First-principles data

| Compound | Space group | Case | Functional | Remark | Result |
|---|---|---|---|---|---|
| CuPtCd4 | P4/mmm | - | r2SCAN-L | - | electronic density of states near the Fermi level (within about 0.4 eV) 0.397 states/eV per atom |
| ordered Mg0.5Zn0.5O | Pmmn, #59 | (100) plane strained biaxially by -0.75% | r2SCAN meta-GGA | - | lattice parameter along the a axis 3.018 angstrom; b-axis lattice constant 4.200 angstrom; unit-cell edge length c 5.944 angstrom; density ρ 5.364 g/cc; average nearest-neighbor distance ⟨d_NN⟩ 2.094 angstrom; minimum first-shell coordination distance d_min of O 2.092 angstrom |
| L12 Ni3Ge | - | under uniaxial strain of +1.6% in the [111] direction | DFT (PBEsol) | without LO-TO splitting | maximum zone-center phonon frequency (no LO-TO splitting) 300 cm^-1 |
| AgIn4AlTe8 | P-42m, #111 | - | optB88-vdW | - | calculated band gap 0.25 eV |
| ZrPdSn | F-43m | +1% biaxial strain in the (111) plane | PET-MAD-S 1.6 (machine-learned potential) | - | strain energy per atom 3.038 meV/atom; mean in-plane stress σ_∥ (positive = tensile) 2.218 GPa |
| CrB-type CaSi | - | under uniaxial strain of -2% in the [100] direction | SevenNet-0 (machine-learned potential) | - | strain energy per atom 1.983 meV/atom; uniaxial tensile stress (negative in compression) -1.275 GPa |
| Na2ScO6Cl | R-3 | - | DFT (PBEsol) | - | lowest zone-center optical phonon frequency (negative if imaginary) 86.77 cm^-1 |
| BaSrSi | F-43m, #216 | - | DFT-LDA | - | lowest zone-center optical phonon frequency (negative if imaginary) 98.62 cm^-1 |
| ScPd2Cu | P4/mmm, #123 | - | rVV10 | - | formation energy from the elements -0.70 eV/atom |
| Zn2AsBr | P-4m2 | - | DFT (PBEsol) | - | m_e* 0.11 mₑ |
| Ca3Zn5S7Se | P3m1, #156 | - | optB88-vdW | doubtful: it includes the strain energy of another functional's geometry | formation energy from the elements -1.28 eV/atom |
| HfNiCuIn | F-43m, #216 | - | DFT (PBEsol) | - | bulk modulus B_0 152 GPa |
| RbCdP | P-6m2 | - | DFT (PBEsol) | - | G_H 19.60 GPa; Hill Young's modulus E_H 48.97 GPa; c11 91.86 GPa; c12 36.95 GPa; c13 7.60 GPa |
| Pb6CdSe7 | I4/mmm | - | HSE06 hybrid DFT | - | average volume per atom 28.7 Å³ per atom |
| AlBAs2 | P-4m2, #115 | - | HSE06 hybrid DFT | without LO-TO splitting | maximum zone-center phonon frequency (no LO-TO splitting) 643 cm^-1 |
| ordered Ba0.5Ca0.5ZnPb | P-3m1, #164 | - | PET-OMAD-S (machine-learned potential) | - | bulk modulus B_0 34 GPa |
| CdGePAs | I212121, #24 | - | r2SCAN+rVV10 | - | calculated band gap 0.73 eV |
| CsAcSeS | P2/m | - | PBEsol+SOC | doubtful: it includes the strain energy of another functional's geometry | formation energy from the elements -1.81 eV/atom |
| Rb2TlI3 | Immm, #71 | (001) plane strained biaxially by +1.5% | DFT (PBEsol) | without LO-TO splitting | maximum zone-center phonon frequency (no LO-TO splitting) 80 cm^-1 |
| Y2PdGe | Amm2, #38 | - | OFR2 | - | formation energy from the elements -0.94 eV/atom |
| CdGaAsS | R3m, #160 | (0001) plane strained biaxially by -2% | r2SCAN meta-GGA | - | average volume per atom 23.3 Å³ per atom |
| LiCrO2 | Cmcm | - | rigid-ion Morse (force field) | doubtful | frequency of the highest optical mode at Γ in the computed cell 788.3 cm^-1 |
| CaSnI4 | C2/m | - | rVV10 | - | lowest zone-center optical phonon frequency (negative if imaginary) 32.01 cm^-1 |
| MgSc2HfO6 | R3 | - | MACE-MPA-0 (machine-learned potential) | - | lowest zone-center optical phonon frequency (negative if imaginary) 164.2 cm^-1 |